compound & space group & theory & shear modulus (Hill average) [GPa] & Young's modulus (Hill average) [GPa] & highest zone-centre vibration of the computed cell [cm⁻¹] & energy of mixing from NaBiSe2 and NaSbSe2 in the Fd-3m structure [meV/atom] \\
\hline
Na4BiSb3Se8 & R-3m, #166 & MACE-MPA-0 (machine-learned potential) & 18.71 & 47.57 & 182.8 & -1.463 \\